DFT results

- BP (F-43m) with O on 3.12% of the P sites (1.3×10²¹ cm⁻³), periodic array of neutral dopants, at the undoped r2SCAN lattice, site symmetry 3m, no spin-orbit coupling: TASK on r²SCAN geometries (remark: not checked against measurements) dopant scattering potential for electrons (rms matrix element times cell volume, between states 0.69 Å⁻¹ apart and 0.04 eV from the band edge) 91 eV Å³
- InGaZnO4 (R3m) with Sr on 6.25% of the Zn sites (7.7×10²⁰ cm⁻³), crystal with Ga and Zn in separate layers, periodic array of neutral dopants, at the undoped r2SCAN lattice, site symmetry m, no spin-orbit coupling: TASK on r²SCAN geometries (remark: not checked against measurements) dopant scattering potential for electrons (rms matrix element times cell volume, between states 0.60 Å⁻¹ apart and 1.09 eV from the band edge) 32 eV Å³
- crystalline GaSb (F-43m) containing 6.25 Se_Sb impurities per hundred Sb sites (1.1×10²¹ cm⁻³), periodically repeated neutral impurity, at the pure host's r2SCAN+rVV10 lattice constants, SOC not included: LAK on r²SCAN geometries (remark: not checked against measurements) dopant scattering potential for electrons (rms matrix element times cell volume, between states 1.03 Å⁻¹ apart and 0.17 eV from the band edge) 92 eV Å³
- Tl-doped InAs (F-43m, 2.8×10²⁰ cm⁻³, 1.56% of In sites substituted), periodically repeated neutral impurity, at the pure host's r2SCAN+rVV10 lattice constants, SOC not included: r2SCAN meta-GGA (remark: not checked against measurements) dopant scattering potential for electrons (rms matrix element times cell volume, between states 0.45 Å⁻¹ apart and 1.25 eV from the band edge) 55 eV Å³
- 4H polytype of SiC (P6₃mc) in which lead occupies 1.56% of the silicon sites (7.6×10²⁰ dopants per cm³), periodically repeated neutral dopants, h site coordinated by 4 C, r2SCAN lattice constants of the pristine host, site symmetry 3m, no SOC: r2SCAN meta-GGA (remark: not checked against measurements; another form is close in energy, and other methods may prefer it) dopant scattering potential for electrons (rms matrix element times cell volume, between states 1.18 Å⁻¹ apart and 0.00 eV from the band edge) 19 eV Å³
- GaN (P63mc) with Al on 2.78% of the Ga sites (1.2×10²¹ cm⁻³), periodic array of neutral dopants, at the undoped r2SCAN lattice, no spin-orbit coupling: LAK on r²SCAN geometries (remark: not checked against measurements) dopant scattering potential for electrons (rms matrix element times cell volume, between states 0.61 Å⁻¹ apart and 1.21 eV from the band edge) 19 eV Å³
- MgZnO$_{2}$ (Pmc2₁) with 6.25% Zr substitution for Mg (1.3×10²¹ cm⁻³), atomically ordered alloy, neutral dopants on a regular lattice, r2SCAN cell of the dopant-free crystal, SOC off: HSE06 on r²SCAN geometries (remark: not checked against measurements) dopant scattering potential for electrons (rms matrix element times cell volume, between states 0.74 Å⁻¹ apart and 1.26 eV from the band edge) 70 eV Å³
- V-doped β-Ga$_{2}$O$_{3}$ (C2/m, 8.33% of Ga sites substituted, 3.2×10²¹ cm⁻³), uncharged dopants in a regular array, each next to 6 oxygen atoms, r2SCAN lattice as before doping, SOC ignored: TASK on r²SCAN geometries (remark: not checked against measurements) dopant scattering potential for electrons (rms matrix element times cell volume, between states 0.87 Å⁻¹ apart and 1.74 eV from the band edge) 28 eV Å³
- ZnO (P63mc) with Ca on 1.39% of the Zn sites (5.9×10²⁰ cm⁻³), periodic array of neutral dopants, at the undoped r2SCAN lattice, no spin-orbit coupling: r2SCAN meta-GGA (remark: not checked against measurements) dopant scattering potential for electrons (rms matrix element times cell volume, between states 0.40 Å⁻¹ apart and 0.54 eV from the band edge) 48 eV Å³
- GaP (F-43m) with Te on 6.25% of the P sites (1.5×10²¹ cm⁻³), periodic array of neutral dopants, at the undoped r2SCAN lattice, no spin-orbit coupling: LAK on r²SCAN geometries (remark: not checked against measurements) dopant scattering potential for electrons (rms matrix element times cell volume, between states 1.15 Å⁻¹ apart and 0.03 eV from the band edge) 90 eV Å³
- rhombohedral InGaZnO$_{4}$ (R3m) with Sb substituting for 11.1% of the Zn (1.4×10²¹ dopants per cm³), gallium and zinc occupying different crystal layers, neutral dopant superlattice, r2SCAN cell parameters of the undoped host, site symmetry m (C$_{s}$), SOC excluded: HSE06 on r²SCAN geometries (remark: not checked against measurements; another form is close in energy, and other methods may prefer it) dopant scattering potential for electrons (rms matrix element times cell volume, between states 0.73 Å⁻¹ apart and 1.51 eV from the band edge) 160 eV Å³
- MgZnO$_{2}$ (Pmc2₁) with 3.12% W on the Mg site, 6.6×10²⁰ W atoms/cm³, chemically ordered alloy, supercell of neutral dopants, lattice constants from undoped r2SCAN, m dopant site, SOC not included: LAK on r²SCAN geometries (remark: not checked against measurements; another form is close in energy, and other methods may prefer it) dopant scattering potential for electrons (rms matrix element times cell volume, between states 0.56 Å⁻¹ apart and 0.78 eV from the band edge) 110 eV Å³